Computed values

* monoclinic PuY2K3Se6 (C2/m, no. 12): r2SCAN+rVV10 energy separation to the next valence band of the same spin 0.03 eV, energy offset to the valence-band maximum of the other spin channel 0.96 eV
* monoclinic FeGe2 (C2/m, no. 12): DFT-r2SCAN average Bader volume of Fe 11.8 Å^3, average Bader volume of Ge 16.1 Å^3
* monoclinic Zn2CoY8 (C2/m, no. 12): DFT-r2SCAN net spin moment 0.00 μB/atom
* tetragonal InTi4Ge7 (I-4m2, no. 119): DFT-r2SCAN bare plasma frequency ωpl 2.28 eV, r.m.s. Fermi speed 3.73 ×10⁵ m/s, product of resistivity and mean free path 36.5 ×10⁻¹⁶ Ω m², lowest free-carrier plasma energy 1.44 eV, largest principal plasma frequency 2.60 eV, figure of merit ρλ along the optimal transport axis 28.3 ×10⁻¹⁶ Ω m²
* trigonal ThKCsBr6 (P-31c, no. 163): r2SCAN+rVV10 electron effective mass mn* (density of states) 29 m_e, Nc at 300 K 4e+21 cm⁻³, spacing of the two lowest CBs 0.00 eV, hole eff. mass 11 m_e, DOS effective mass m*_DOS (holes) 13 m_e, 300 K effective density of valence-band states NV 1.2e+21 cm⁻³
* triclinic CaNpO8Se2 (P-1, no. 2): r2SCAN+U Np-site μ_spin magnitude (incl. SOC) 0.73 μ_B
* hexagonal EuKO2 (P63/mmc, no. 194): DFT-r2SCAN electron effective mass in the ab plane 6.9 m_e, effective mass of electrons along the crystallographic c axis 21 m_e
* tetragonal SnNiZr4 (P4/mcc, no. 124): DFT-r2SCAN absolute value of eQV_zz/h at the nickel nucleus 16.5 MHz, highest pure quadrupole resonance frequency of nickel 8.26 MHz, electric field gradient Vzz at Sn 18.1 ×10²¹ V/m², asymmetry parameter of the electric field gradient at Sn 0.00
* tetragonal ordered Mg0.9375Zn0.0625O (P4/mmm, no. 123): DFT-r2SCAN electron effective mass mn* (density of states) 0.37 m_e, Nc at 300 K 5.7e+18 cm⁻³, spacing of the two lowest CBs 2.53 eV, hole eff. mass 3.0 m_e, DOS effective mass m*_DOS (holes) 4.5 m_e, 300 K effective density of valence-band states NV 2.4e+20 cm⁻³
* rhombohedral AgLi2SbBr6 (R3, no. 146), 121Sb Mössbauer spectrum: r2SCAN+rVV10 isomer shift at Sb nuclei (InSb standard) -9.65 mm/s, Sb quadrupole interaction eQV_zz -0.04 mm/s, electric field gradient Vzz at Sb 0.088 ×10²¹ V/m², asymmetry parameter of the electric field gradient at Sb 0.00
* RbMn2PuCl8 (R32): DFT-HSE06 computed smallest direct gap 3.37 eV
* NpNiAsN (P4/nmm): DFT-r2SCAN nearest-neighbour Np–N distance 2.25 angstrom, nearest-neighbour Ni–As distance 2.32 angstrom
* LiPd2O4 (Imma): r2SCAN shifted to the HSE06 gap RI at 589 nm (along a) 2.78, refractive index along the b axis at 589 nm 2.87, refractive index nc at 589 nm 3.07
* Tb-AV-22 (K3TbSi3O10H2): DFT-r2SCAN electron band mass 0.49 m_e
* rhombohedral PaNdO4 (R-3m, no. 166): DFT-r2SCAN electron band mass 3.20 m_e
* triclinic PuAgH2Br8 (P-1, no. 2): DFT-HSE06 computed energy band gap 0.81 eV
* perovskite PbRuO3 (Pnma): DFT-r2SCAN electric field gradient Vzz at Pb -9.03 ×10²¹ V/m², asymmetry parameter of the electric field gradient at Pb 0.62
* Zr4SnC2Te (P-6m2): DFT-r2SCAN ρλ along the worst axis 69.2 ×10⁻¹⁶ Ω m²
* β′-MoO3: DFT-r2SCAN average Bader volume of Mo 9.1 Å^3, average Bader volume of O 14.6 Å^3
* monoclinic ZrSmF7 (P21, no. 4): DFT-r2SCAN effective hole mass parallel to b 7.9 m_e
* monoclinic In2TlNaCl4 (P2/m, no. 10): r2SCAN+rVV10 electron effective mass along a direction 5° from [10−1] 0.43 m_e, effective mass of electrons along the crystallographic b axis 0.55 m_e, electron effective mass along a direction 4° from [101] 0.61 m_e
* Cs3TlNp2Se6 (C2/m): r2SCAN+rVV10 shifted to the HSE06 gap principal refractive index at 589 nm (axis inclined 33° to c) 2.42, refractive index along the b axis at 589 nm 2.46, principal refractive index at 589 nm (51° from a) 2.64
* PbCuF4 (I4/mcm): r2SCAN+U electric field gradient Vzz at F 8.33 ×10²¹ V/m², asymmetry parameter of the electric field gradient at F 0.58
* monoclinic Pd2Ni2TiZrHfAs4 (Pm, no. 6): DFT-r2SCAN ρλ along the worst axis 197 ×10⁻¹⁶ Ω m²